Simulation summary

At the r2SCAN level, CoNi2Si3 (space group Cmmm) shows a ΔH_f of -0.37 eV atom⁻¹. According to r2SCAN+rVV10, silver aluminum disulfide (space group Pna21) has a ΔH_f of -0.90 eV atom⁻¹. According to optB86b-vdW, Ba2N (space group P63mc) has a ΔH_f of -0.59 eV atom⁻¹. According to r2SCAN, InIr24Ni11 (space group Pmmm) has a ΔH_f of 0.02 eV atom⁻¹. According to r2SCAN, Ru2CoSi3 (space group P212121) has a ΔH_f of -0.57 eV atom⁻¹. According to r2SCAN, ZnTa2TiC2 (space group P63/mmc) has a ΔH_f of -0.64 eV atom⁻¹. According to r2SCANh, CuInZrS3 (space group Cmcm) has a ΔH_f of -1.15 eV atom⁻¹. At the r2SCAN+rVV10 level, Sc3Hf4Ge6Te (space group Pmmn) shows a ΔH_f of -0.85 eV atom⁻¹. According to r2SCAN, V3Ca5O13 (space group P-6) has a ΔH_f of -3.03 eV atom⁻¹. At the r2SCAN+rVV10 level, LiSbTe2 (space group P-3m1) shows a ΔH_f of -0.50 eV atom⁻¹. At the r2SCAN level, Y2NaRbO4 (space group P63/mmc) shows a ΔH_f of -3.00 eV atom⁻¹. According to HSE06+D3, ZnYCsTe3 (space group Cmcm) has a ΔH_f of -1.30 eV atom⁻¹.